First-principles data

## initial complex formed between GaF3 and SiHCl in the gas phase en route to the insertion product Ga(SiHClF)F2, singlet
ωB97X-D3(BJ) results
Ga–F distance (bond broken in the reaction): 1.94 Å
Ga–F Mayer BO (bond cleaved in the reaction): 0.47
Ga–Si distance (bond formed in the reaction): 3.04 Å
Ga–Si Mayer BO (bond made in the reaction): 0.03
Si–F distance (bond formed in the reaction): 1.81 Å
Si–F Mayer BO (bond made in the reaction): 0.63

## product complex of the vapor-phase ligand redistribution GaF3 + SiH(CH3)3 → GaHF2 + SiF(CH3)3, singlet
ωB97X-D3(BJ) results
Ga–F distance (bond broken in the reaction): 2.07 Å
Ga–F Mayer BO (bond cleaved in the reaction): 0.29
Si–H distance (bond broken in the reaction): 4.45 Å
Si–H Mayer BO (bond cleaved in the reaction): 0.00
Ga–H distance (bond formed in the reaction): 1.54 Å
Ga–H Mayer BO (bond made in the reaction): 0.97